Q: What does r2SCAN ΔSCF on r2SCAN+rVV10 geometries give for a surface Ti atom (bonded to 5 O, and to Cl of the adsorbate; 1.6 Å below the adsorbate-free surface's top heavy atom; one of 2 alike) beside intact adsorbed SiHCl3 on hydroxylated anatase TiO2(001), with 4.7 terminal OH per nm² (coverage 0.78 per nm²) (remark: its lab check passed, but had no case like this; the real surface's full reconstruction is left out; less sure for a transition metal in a compound)?
A: The Ti 2p3/2 relative binding energy (substrate line set to zero) is -0.04 eV, the Ti 2p3/2 core-level shift excluding final-state screening, relative to the same line of the substrate is -0.11 eV and the final-state component of the Ti 2p3/2 CLS (referenced to the substrate line) is 0.07 eV.